DFT results

Formula  Symmetry  System  Method  Remark  Result
hexagonal La2O3  -  Zr-for-La substitution neighboring a N-for-O substitution, charge +1, spin 1/2, on the O site with 6 La at a mean 2.73 Å, about C1 symmetry, nucleus: La with 6 O at 2.35 to 2.72 Å and 1 N at 2.76 Å, 2.76 Å from the atom with the most spin  HSE06  this charge is never the stable one  Voronoi atomic spin population ρ -0.002 electrons; atomic d spin population ρ_d (PAW sphere) -0.002 electrons
amorphous In-Ga-Zn-O (In:Ga:Zn = 1:4:1)  -  In atom (bonded to 5 O at 2.10 to 2.12 Å), pristine structure from quench run 6  LAK on r²SCAN geometries  such values missed their lab check, which had only other elements; a learned potential made the glass  QCC C_Q for In-115 140 MHz
bond-switching model of amorphous SiO2 at normal density  -  one NO molecule, site of lowest insertion energy in one supercell, nearest atom of the unperturbed glass 3 Å from its center, tightest contact N–O 2.77 Å, thermal motion neglected  r²SCAN+rVV10  the glass is a bond-switching model; the search can miss sites where the gas takes an electron or reacts  harmonic wavenumber ν̃ of the highest-frequency guest mode in a rigid glass matrix 1980 cm-1; 2nd largest harmonic wavenumber of the guest species with the host immobilized 160 cm-1; rigid-host harmonic frequency ω of guest mode 3 (in descending order of frequency) 100 cm-1; ω_harm of the guest (4th highest mode, fixed host) 90 cm-1; ω_harm of the guest (5th highest mode, fixed host) 80 cm-1; ω_harm of the guest (6th highest mode, fixed host) 40 cm-1
theta-Al2O3  C2/m, No. 12  interstitial Mn diffusion, path: the lowest for long-range travel along one line, charge +2  PBEsol  not checked against measurements  migration barrier 0.90 eV; migration volume ΔV_m = ∂E_m/∂P 1.4 Å^3
the aqueous oxidation of the Si-Ge bond of Si(OH)2F-GeH3 (a cluster model of SiGe) by peracetic acid  -  3 further explicit waters, etchant at 1 mol/L, multistep oxidation  ωB97M-V/SMD//B3LYP-D4  this method missed its lab check  Gibbs free energy of association of the separated reactants into the reactant complex at 25 °C 17.7 kJ/mol; ΔG_TS1 referenced to the separate reactants (Si–O bond making and H transfer, T = 25 °C) 49.6 kJ/mol; G(adduct intermediate) − G(separated reactants) at 25 °C 47.9 kJ/mol; relative Gibbs energy of TS2 at 25 °C (forming Ge–O, breaking Si–Ge and O–O, transferring H, separated reactants = 0) 68.2 kJ/mol; Gibbs free energy of the product complex relative to the separated reactants at 25 °C -461.4 kJ/mol
interstitial H near the interface of pseudomorphic Ge on Si(001)  -  5.8 Å into the Ge from interface 1, bonded to 2 Ge at charge +1, bonded to 1 Ge at charge -1  HSE06  one site in one model; a charge may be bound only by the small cell; this method missed its lab check  U_eff (q = 0) -0.49 eV
diamond cubic Si  Fd-3m  B on Si's site next to Se on Si's site, net spin 0 μB at charge +1 and 1 μB at charge 0  HISS  such values missed their lab check  FWHM at 0 K of the luminescence from electron capture by a centre of charge +1 0.06 eV; emission bandwidth at 0 K for hole capture by a center of charge 0 0.07 eV
amorphous In-Ga-Zn oxide (In:Ga:Zn = 2:1:2)  -  O atom (of those within 4 Å) whose 1s level changes most at interstitial H (charge -1)  HSE06 on r²SCAN geometries  such values missed their lab check; a learned potential made the glass; some sites aren't minima in HSE06; some sites include a lasting rearrangement of the glass; most sites probably have a lower form  mean abs(C_Q) of ¹⁷O over 28 sites 4.03 MHz; 28-site minimum of the magnitude of C_Q = eQV_zz/h for O-17 2.00 MHz; upper end of the range of ¹⁷O C_Q magnitudes across 28 sites 6.09 MHz; ¹⁷O NQCC (C_Q) magnitude scatter (1σ, N = 28 sites) 1.12 MHz; average absolute ¹⁷O quadrupole coupling constant C_Q for the 3 sites where O is bonded to 2 In and 2 Zn 3.41 MHz; size of the quadrupole coupling C_Q of ¹⁷O, mean over the 4 sites where it's bonded to 3 In 4.66 MHz
MgF2(110)  -  reaction Mg* + F* + CH3SH(g) → Mg(SCH3)* + HF(g) at a top Mg atom (originally bonded to 5 F), 1.58 nm² cell  r²SCAN+rVV10  not checked against measurements  reaction energy of the ligand's uptake 1.31 eV
Sc-doped polar orthorhombic HfO2 (Pca2₁) with Sc on 12.5% of cation sites and charge-compensating vacancies on 3.12% of O sites  -  (001) film, 0% biaxial strain, Hf28Sc4O62 SQS cell, homogeneous polarization switching with polar and spacer layers interchanged  r²SCAN+rVV10  -  transition-state cell volume normalised by the number of cation sites 33.24 Å^3; calculated band-gap energy (at the transition state) 4.31 eV
decomposition of chemisorbed or physisorbed Ru(C2H5)F4 to surface-bound Ru(C2H4)F4 and H on Al/Ru-terminated RuAl(110)  -  -  harmonic transition-state theory on RPBE//rev-vdW-DF2  -  decadic logarithm of the forward rate coefficient in s⁻¹ at 200 °C -0.1; decadic logarithm of the forward rate coefficient in s⁻¹ at 300 °C 2.1; decadic logarithm of the forward rate coefficient in s⁻¹ at 400 °C 3.7; base-10 logarithm of the per-site reverse rate constant in s⁻¹ at 300 °C and unit coverages -0.8
amorphous gallium zinc oxide with an atomic Ga:Zn ratio of 2:1  -  O atom (bonded to 3 Ga; 1.98 Å from the defect) at interstitial H (charge -1; as a hydroxyl; nearest metals Zn at 2.3 Å, Ga at 2.4 Å, Zn at 2.9 Å, Ga at 2.9 Å and Ga at 3.1 Å)  r²SCAN  such values missed their lab check; a learned potential made the glass; metals trap two of the electrons; includes a lasting rearrangement of the glass  ¹⁷O QCC (C_Q) 4.54 MHz; η_Q 0.48
normal near-interfacial Ge-Ge bond in a nitrided-GeO2-on-Ge structure ((001) orientation)  -  1.1 Å into the Ge from interface 2, total charge 0, reaction: among the atoms of Ge-Ge + NH3, a step that breaks Ge-N, Ge-Ge and N-H and forms Ge-H, Ge-H, Ge-O and Ge-N  r²SCAN+rVV10 + transition-state theory with a kT/h prefactor  one path at one site in one model; a more direct path may be much lower; an end point may not be fully relaxed; more than one step, with one saddle converged; not checked against measurements  log10 k_−1 (k_−1 in s⁻¹, reverse step, ZPE-corrected) at 125 °C 2.0; log10 k_−1 (k_−1 in s⁻¹, reverse step, ZPE-corrected) at 400 °C 6.7
gaseous Cu(CH3CH(CH3)O)(acac)  -  acac: acetylacetonate  ωB97M-V//ωB97X-D3(BJ)  -  ground-state multiplicity 2
the reaction (CH3)3CNH2* → (CH3)3CNH* + H* on Mo(110) precovered with 10.7 F per nm²  -  1.12 nm² cell  RPBE//rev-vdW-DF2  the layer has a lower arrangement that the search missed; the layer rearranges into a higher form than its reference, and a lower one may exist  ΔE_TS relative to the clean surface (gas-phase reference for both) 0.21 eV
cubic ordered Mg0.125Zn0.875Se  F-43m, No. 216  Sr-for-Zn substitution, ordered compound, not a random alloy, Wyckoff site 4b, 4 × Se at d_avg = 2.47 Å  r²SCAN with HSE06 band edges  -  sole stable charge state 0.00 e